1. a free-standing (101) film of 6 cation layers cut from tetragonal (P42/nmc) ZrO2, indexed on a 3.6 × 3.6 × 5.2 Å cell, bare, doped with 1 Sn for Zr per 45 Å² cell, dopants in the outermost cation layer: r2SCAN+rVV10 (remark: this method missed its lab check) segregation energy from the film's middle (negative if favorable) -0.092 eV per Sn